DFT results

| compound | space group | functional | result |
|---|---|---|---|
| AuCuPdTi | I$\bar{4}$m2 | r²SCAN | mean Bader charge on titanium atoms 1.54 e; mean Bader charge on palladium atoms -0.66 e; mean Bader charge on copper atoms 0.00 e; mean Bader charge on gold atoms -0.89 e |
| Bi$_{3}$Se$_{4}$ | C2/m | r²SCAN+rVV10 | 11 component of the elastic stiffness tensor in Voigt notation 50.5 GPa; 12 component of the elastic stiffness tensor in Voigt notation 34.0 GPa; 13 component of the elastic stiffness tensor in Voigt notation 33.7 GPa; 22 component of the elastic stiffness tensor in Voigt notation 60.1 GPa; 23 component of the elastic stiffness tensor in Voigt notation 36.8 GPa; 33 component of the elastic stiffness tensor in Voigt notation 53.1 GPa |